Computed values

According to HSE06-D3(BJ)//r2SCAN+rVV10, the reaction NH3(g) → NH2* + H* (dissociative adsorption; NH2 goes to the Ga atom and H to the N atom) at two bonded surface atoms (bare Ga and bare N) on adsorbate-free Al0.5Ga0.5N(10-10) (1.27 nm² surface cell) (remark: not checked against measurements; one random arrangement of the alloy) has a reaction energy (from the separated reactants to the product) of -2.10 eV.
At the rev-vdW-DF2//r2SCAN+rVV10 level, the reaction [C2H3O2]* + Ru(acac)2(CO)2 → [C2H3O2]Ru(acac)2(CO)* + CO (Ru(acac)2(CO)2 = bis(acetylacetonato)dicarbonylruthenium) at a full inhibitor layer of acetic acid (bound by AcOH + OH* → C2H3O2* + H2O; 3.4 per nm²), less one molecule per cell, on OH-terminated amorphous SiO2 (4.1 OH nm⁻²) (1.45 nm² supercell) (remark: not checked against measurements; one patch of a glass that a learned potential made; the slab has a lower form) shows a reaction energy (from the separated reactants to the adsorbed products) of 0.50 eV.
According to r2SCAN+rVV10, the reaction InMe3 → InMe2* + Me* (InMe3 = trimethylindium) on OH-terminated amorphous Al2O3 (7.2 OH nm⁻²) (1.11 nm² supercell) (remark: not checked against measurements; one patch of a glass that a learned potential made; the slab has a lower form) has a reaction energy (from the separated reactants to the adsorbed products, with the surface annealed) of -1.51 eV.
According to RPBE//rev-vdW-DF2, the reaction chd* → cyclo[CH2CHCHCHCHCH]* + H* on Ru(0001) precovered with 9.8 O per nm² (1.02 nm² cell, chd: 1,3-cyclohexadiene) (remark: not checked against measurements; the layer rearranges into a higher form than its reference, and a lower one may exist; an adsorbed state may be short-lived) has a reaction energy (each species adsorbed separately) of 0.01 eV.
According to optB88-vdW//rev-vdW-DF2, H2(a) → 2 H(a) over Rh(111) predosed with I to 6.0 atoms/nm² (surface cell area 1.01 nm²) (remark: not checked against measurements) has a reaction energy (each species adsorbed separately) of -0.29 eV.
According to ωB97M-V//r2SCAN+rVV10, the reaction MoO2Cl2 → MoO2Cl* + Cl* on OH-terminated amorphous HfO2 (6.7 OH nm⁻²) (1.19 nm² supercell) (remark: not checked against measurements; one patch of a glass that a learned potential made; other bonds change too) has a reaction energy (from the separated reactants to the adsorbed products) of -1.74 eV.
According to optB88-vdW//rev-vdW-DF2, the reaction CHCHCHCCCHO* + O* → CCHCHCCCHO* + OH* on Ir(211) (remark: not checked against measurements) has a reaction energy (each species adsorbed separately) of 0.08 eV.
According to rev-vdW-DF2, the surface dissociation step HfCl2* + * → HfCl* + Cl* on Hf/N-terminated HfN(100) (remark: this method puts whole depositions too far uphill; the program warned about an electronic state) has a reaction energy (each species adsorbed separately) of 0.98 eV.
At the RPBE//rev-vdW-DF2 level, TiF3_ads → TiF2_ads + F_ads on silicon-terminated TiSi2(111) with the C54 structure (remark: this method puts whole depositions too far uphill) shows a reaction energy (each species adsorbed separately) of 0.28 eV.
At the optB88-vdW//rev-vdW-DF2 level, cyclo[CH2CHCHCHCHCH](ad) → C6H6(ad) + H(ad) on cobalt (0001) (remark: not checked against measurements) shows a reaction energy (each species adsorbed separately) of -0.56 eV.
At the RPBE//rev-vdW-DF2 level, SiH2SiH2* → 2 SiH2* on the Ru/Si-terminated (110) surface of CsCl-type RuSi (remark: not checked against measurements; a bond is so stretched that an adsorbate may be little more than its pieces) shows a reaction energy (each species adsorbed separately) of 0.28 eV.
According to rev-vdW-DF2, MoHOCl3* → MoOCl3* + H* on Mo(110) (remark: this method puts whole depositions too far uphill) has a reaction energy (each species adsorbed separately) of -0.55 eV.
At the RPBE//r2SCAN+rVV10 level, the reaction SnCl4(g) → SnCl3* + Cl* (dissociative adsorption) at two neighbouring top atoms (bare Si and bare Si) on otherwise H-saturated Si(111) (1.15 nm² surface cell) (remark: not checked against measurements) shows a reaction energy (from the separated reactants to the product) of -2.37 eV.
At the r2SCAN+rVV10//rev-vdW-DF2 level, the reaction SiF3I* → SiF3* + I* on Si-terminated MnP-type RhSi(011) (axes b < a < c) (remark: not checked against measurements) shows a reaction energy (each species adsorbed separately) of -1.46 eV.
According to PBE0-D3(BJ) on r2SCAN+rVV10 geometries, the reaction Si-CH3 + H2O → Si-OH + CH4 of one molecule with one Si-CH3 bond in OSG (SiCOH) with one methyl group per Si atom (modeled as Si22C22O33H66) (one representative site, d(Si–C) = 1.84 Å, attacked Si bound to 3 O + 1 C, leaving C to 3 H + 1 Si, ∠Si–C–X = 109°, 111°, 113°) (remark: the same calculation in r2SCAN+rVV10 missed its lab check on reaction energies; the glass is a bond-switching model) has a reaction energy (from the free gas and the empty glass, with the by-product removed to the gas, negative if favourable) of -1.08 eV.
At the RPBE//rev-vdW-DF2 level, the reaction OOH* → OH* + O* on Cu(111) (remark: not checked against measurements) shows a reaction energy (each species adsorbed separately) of -2.35 eV.